First-principles data

WRh in P4/nmm
functional: PET-OMAD-S (machine-learned potential)
formation energy per atom: 0.0 eV/atom

MgSiPSb in I212121
functional: HSE06
calculated minimum direct band gap: 1.332 eV

trigonal In₂GaAlN₄ in P3m1
functional: PBEsol0
calculated minimum direct band gap: 2.167 eV

BaPdNiAl in R3m
functional: PBEsol
D(E) averaged from about 0.2 eV below to about 0.2 eV above E_F: 0.528 states/eV per atom
mean Fermi velocity ⟨v_F⟩: 4.346 10⁵ m/s
G_Hill: 23.63 GPa
aggregate Young's modulus Y (VRH): 62.37 GPa
stiffness matrix element C11: 109.6 GPa
stiffness matrix element C12: 45.85 GPa

zinc-blende BeS in F4̄3m, +2% biaxial strain in (110), no Poisson relaxation
functional: PET-MAD-S 1.6 (machine-learned potential)
ΔE vs. the undeformed cell: 8.463 meV per atom
half-trace of the in-plane stress tensor (compression negative): 4.461 GPa

trigonal CaSnWO₆ in P312
functional: LDA
lowest zone-center optical phonon frequency (negative if imaginary): 56.16 cm⁻¹

tetragonal Ba₂AgPO₆ in I4/m
functional: SevenNet-l3i5 (machine-learned potential)
remark: doubtful: it relaxed to a cell whose proportions differ from the given one's by over 8%
mean atomic volume: 13 Å³ per atom

orthorhombic Y₂SSe₂ in Immm, +3% biaxial strain parallel to (100)
functional: PBEsol
mean atomic volume: 28 Å³ per atom

hexagonal Nb₄ZnSiC₂ in P6̄m2
functional: N12
D(E) averaged from about 0.2 eV below to about 0.2 eV above E_F: 0.431 states/eV per atom

triclinic SnWS₄ in P1
functional: BEEF-vdW
remark: doubtful: it relaxed to a cell whose proportions differ from the given one's by over 8%
D(E) averaged from about 0.4 eV below to about 0.4 eV above E_F: 0.393 states/eV per atom

orthorhombic WNb₂C₃ in Amm2
functional: r²SCAN
mean atomic volume: 11 Å³ per atom

orthorhombic TiNbRu₃Ga in Amm2
functional: MACE-MPA-0 (machine-learned potential)
mean atomic volume: 15 Å³ per atom

orthorhombic ordered Mg₀.₅Cd₀.₅O in Pmmn
functional: HSE06
electron effective mass: 0.26 m_0

tetragonal MnSb₂ in I4/mcm
functional: r2SCAN+rVV10
remark: doubtful
electron spin polarization in an energy window around E_F: -12.95 %

Sr2Ni2SiGe5 in Amm2
functional: PBEsol
D(E) averaged from about 0.4 eV below to about 0.4 eV above E_F: 0.335 states/eV per atom
G_Hill: 48.19 GPa
aggregate Young's modulus Y (VRH): 122.2 GPa
Γ-point frequency of the computational cell's topmost phonon branch: 323.9 cm⁻¹
excess enthalpy over a mechanical mixture of I4mm SrNiSi₃ and I4mm SrNiGe₃: 7.355 meV per atom
Poisson's ratio (Voigt–Reuss–Hill average): 0.268

monoclinic Sr₂CaB₂O₆ in C2/m
functional: r²SCAN
mean atomic volume: 13 Å³ per atom